Simulation summary

At the PBE level, a sheet of SnSiS2TeSe (remark: doubtful: the cell and its end members may not have kept one structure) shows an enthalpy of mixing from the two-dimensional end members SnSiS2Se2 and SnSiS2Te2 of the same structure type of -2.925 meV atom⁻¹.